Calculated properties

DFT-r2SCAN run on Zr0.9Mg0.1O1.9 on 4H-SiC (remark: a learned potential made the glass) finished: insulator density = 5.199 g cm⁻³, gate dielectric optical permittivity ε_opt = 4.479
DFT-r2SCAN run on amorphous Hf0.7Mg0.3O1.24N0.31 on SiGe (remark: a learned potential made the glass; this method failed its lab check) finished: insulator density = 8.046 g cm⁻³, gate dielectric optical permittivity ε_opt = 4.381
DFT-r2SCAN run on amorphous La0.6Al0.4O1.5 on Ge (remark: a learned potential made the glass; this method failed its lab check) finished: insulator density = 5.110 g cm⁻³, gate dielectric optical permittivity ε_opt = 3.589
DFT-r2SCAN run on ZrO2 on InP (remark: a learned potential made the glass; this method failed its lab check) finished: insulator density = 5.262 g cm⁻³, gate dielectric optical permittivity ε_opt = 4.525